At the transition-state theory on ωB97M-V//r2SCAN+rVV10 level, the reaction [C4H9O3P]H* + Hf(OtBu)4 → [C4H9O3P]Hf(OtBu)3* + tBuOH (Hf(OtBu)4 = tetrakis(tert-butoxo)hafnium) at a full inhibitor layer of butylphosphonic acid (bound by BuPO3H2 + OH* → PC4H10O3* + H2O; 3.4 per nm²) on amorphous SiO2 surface with an OH density of 4.1 nm⁻² (1.45 nm² supercell, gas pressure 10 Pa) (remark: not checked against measurements; a chelated product may be lower; crowded by its periodic images; from a constrained structure, not a true saddle; one patch of a glass that a learned potential made; the slab has a lower form; the top may be a constrained point on the way into the layer; with estimated vibrations) shows a log10 of the net rate per site in s⁻¹, ignoring competing reactions (150 °C) of 1.8, a log10 of the net rate per site in s⁻¹, ignoring competing reactions (250 °C) of -0.2 and a log10 of the net rate per site in s⁻¹, ignoring competing reactions (350 °C) of -1.5.